Computed values

Ge2 Lu1 O7 Y1 in C2
functional: HSE06
lattice constant a: 6.923 Å
lattice constant b: 9.090 Å
lattice constant c: 4.954 Å

Zn3S2Te in P63mc
functional: r2SCAN
computed band gap: 0.75 eV